{"compound": "BaSnZr2O6", "space_group": "Pmm2, No. 25", "method": "DFT-PBEsol", "lowest optical-branch frequency at the BZ center (negative for an imaginary mode) [cm^-1]": 41.74, "mean electronic dielectric constant ε∞": 5.453, "n_avg (long-wavelength limit, mean over directions)": 2.335}
{"compound": "CdZnGa4O8", "space_group": "F-43m", "system": "-1.2% uniaxial strain along [110]", "method": "DFT-PBEsol", "E_strain [meV/atom]": 0.976, "uniaxial tensile stress (negative in compression) [GPa]": -2.231}
{"compound": "Cd3MgS3Se", "space_group": "P3m1", "method": "DFT-HSE06", "theoretical Eg [eV]": 2.1}
{"compound": "CoF2 (cobalt difluoride)", "space_group": "P4_2/mnm, No. 136", "system": "-4.5% biaxial strain parallel to (001)", "method": "PBE+U", "theoretical direct gap Eg,dir [eV]": 3.465}
{"compound": "BaPbZr2O6", "space_group": "Amm2, No. 38", "method": "BLYP", "ΔEf [eV atom⁻¹]": -3.1}
{"compound": "SnSe (tin(II) selenide)", "system": "nanosheet, strained +4.8% along both in-plane axes", "method": "DFT-PBE", "remark": "without LO-TO splitting", "top zone-centre optical mode [cm^-1]": 203}
{"compound": "CdHgAsBr", "space_group": "R3m, No. 160", "system": "ε_[0001] = -3.6%, uniaxial", "method": "PET-OMat-S+D3(BJ) (machine-learned potential)", "cell volume per atom [Å3/atom]": 31}
{"compound": "Pb2SnTi3O9", "space_group": "P4/mmm, No. 123", "system": "under an applied pressure of 8 GPa", "method": "DFT-PBE", "cell volume per atom [Å3/atom]": 12}